According to r²SCAN, Ag$_2$IrBa$_6$ (P2$_1$/c, monoclinic) has a second-order elastic constant C$_{44}$ of 8.1 GPa, a second-order elastic constant C$_{55}$ of 4.1 GPa, a second-order elastic constant C$_{66}$ of 7.3 GPa, a second-order elastic constant C$_{15}$ of -1.5 GPa, a second-order elastic constant C$_{25}$ of 1.5 GPa and a second-order elastic constant C$_{35}$ of -1.8 GPa. At the r²SCAN level, Ni2Pt6Ga (C2/m) shows a second-order elastic constant C$_{11}$ of 306 GPa, a second-order elastic constant C$_{12}$ of 196 GPa, a second-order elastic constant C$_{13}$ of 157 GPa, a second-order elastic constant C$_{22}$ of 303 GPa, a second-order elastic constant C$_{23}$ of 187 GPa and a second-order elastic constant C$_{33}$ of 345 GPa. According to r²SCAN, Ag$_5$Se$_2$S (Imm2, orthorhombic) has a second-order elastic constant C$_{44}$ of 13.3 GPa, a second-order elastic constant C$_{55}$ of 12.6 GPa and a second-order elastic constant C$_{66}$ of 5.9 GPa. At the r2SCAN+rVV10 level, Sn4AsTeSe2 (P2/m) shows a second-order elastic constant C$_{44}$ of 42.1 GPa, a second-order elastic constant C$_{55}$ of 39.8 GPa, a second-order elastic constant C$_{66}$ of 28.8 GPa, a second-order elastic constant C$_{15}$ of -16.8 GPa, a second-order elastic constant C$_{25}$ of 18.1 GPa and a second-order elastic constant C$_{35}$ of -0.2 GPa. According to r²SCAN, Al$_7$Mg$_2$Ba$_3$ (R$\bar{3}$m, rhombohedral) has a second-order elastic constant C$_{11}$ of 87.1 GPa, a second-order elastic constant C$_{12}$ of 18.0 GPa, a second-order elastic constant C$_{13}$ of 25.7 GPa, a second-order elastic constant C$_{33}$ of 95.9 GPa, a second-order elastic constant C$_{44}$ of 38.7 GPa and a second-order elastic constant C$_{14}$ of -1.7 GPa. At the r²SCAN level, Ru$_3$Mo (P6$_3$/mmc, hexagonal) shows a second-order elastic constant C$_{11}$ of 535 GPa, a second-order elastic constant C$_{12}$ of 216 GPa, a second-order elastic constant C$_{13}$ of 193 GPa, a second-order elastic constant C$_{33}$ of 615 GPa and a second-order elastic constant C$_{44}$ of 173 GPa. According to r2SCAN+rVV10, Sb$_2$SeS$_2$ (C2/m, monoclinic) has a second-order elastic constant C$_{44}$ of 15.3 GPa, a second-order elastic constant C$_{55}$ of 5.8 GPa, a second-order elastic constant C$_{66}$ of 17.4 GPa, a second-order elastic constant C$_{15}$ of -0.7 GPa, a second-order elastic constant C$_{25}$ of 6.7 GPa and a second-order elastic constant C$_{35}$ of 4.9 GPa. At the r²SCAN level, fergusonite NbHoO$_4$ shows a second-order elastic constant C$_{46}$ of -0.9 GPa. According to r2SCAN+U, NiNb$_3$P$_6$O$_{24}$ (P1, triclinic) has a second-order elastic constant C$_{45}$ of -10.6 GPa, a second-order elastic constant C$_{46}$ of -13.0 GPa and a second-order elastic constant C$_{56}$ of -7.6 GPa. According to r2SCAN+rVV10, InYK$_2$Cl$_6$ (R3, rhombohedral) has a second-order elastic constant C$_{15}$ of -1.1 GPa. According to r2SCAN+rVV10, C$_{10}$H$_4$O$_9$Sr$_2$ (C2/c, monoclinic) has a second-order elastic constant C$_{11}$ of 123 GPa, a second-order elastic constant C$_{12}$ of 56.6 GPa, a second-order elastic constant C$_{13}$ of 33.9 GPa, a second-order elastic constant C$_{22}$ of 162 GPa, a second-order elastic constant C$_{23}$ of 41.6 GPa and a second-order elastic constant C$_{33}$ of 59.8 GPa. According to r2SCAN+rVV10, Ga$_2$Ba$_3$As$_4$ (C2/c, monoclinic) has a second-order elastic constant C$_{11}$ of 71.7 GPa, a second-order elastic constant C$_{12}$ of 19.9 GPa, a second-order elastic constant C$_{13}$ of 32.8 GPa, a second-order elastic constant C$_{22}$ of 101 GPa, a second-order elastic constant C$_{23}$ of 26.0 GPa and a second-order elastic constant C$_{33}$ of 58.2 GPa. At the r²SCAN level, Ag$_2$SiF$_6$ (C2/m, monoclinic) shows a second-order elastic constant C$_{44}$ of 5.3 GPa, a second-order elastic constant C$_{55}$ of 4.2 GPa, a second-order elastic constant C$_{66}$ of 3.5 GPa, a second-order elastic constant C$_{15}$ of -2.6 GPa, a second-order elastic constant C$_{25}$ of -5.4 GPa and a second-order elastic constant C$_{35}$ of -1.1 GPa. At the r²SCAN level, Mo$_2$GaCuO$_8$ (C2/c, monoclinic) shows a second-order elastic constant C$_{11}$ of 250 GPa, a second-order elastic constant C$_{12}$ of 115 GPa, a second-order elastic constant C$_{13}$ of 128 GPa, a second-order elastic constant C$_{22}$ of 225 GPa, a second-order elastic constant C$_{23}$ of 125 GPa and a second-order elastic constant C$_{33}$ of 303 GPa. According to r²SCAN, Pt$_4$Pd$_3$Nb (I4/mmm, tetragonal) has a second-order elastic constant C$_{11}$ of 314 GPa, a second-order elastic constant C$_{12}$ of 191 GPa, a second-order elastic constant C$_{13}$ of 189 GPa, a second-order elastic constant C$_{33}$ of 312 GPa, a second-order elastic constant C$_{44}$ of 101 GPa and a second-order elastic constant C$_{66}$ of 118 GPa. According to r2SCAN+rVV10, vacancy-ordered double perovskite ZrCs$_2$Cl$_6$ has a second-order elastic constant C$_{11}$ of 23.4 GPa, a second-order elastic constant C$_{12}$ of 11.6 GPa and a second-order elastic constant C$_{44}$ of 10.3 GPa.